Simulation summary

1. Cu4O(SeO3)3 (P-1, No. 2): r²SCAN elastic tensor component C11 71.2 GPa, elastic tensor component C12 21.3 GPa, elastic tensor component C13 16.0 GPa, elastic tensor component C22 70.1 GPa, elastic tensor component C23 31.0 GPa, elastic tensor component C33 75.5 GPa
2. TiCu3Zn9 (C2/m, No. 12): r²SCAN elastic tensor component C11 163 GPa, elastic tensor component C12 70.6 GPa, elastic tensor component C13 77.4 GPa, elastic tensor component C22 182 GPa, elastic tensor component C23 94.7 GPa, elastic tensor component C33 173 GPa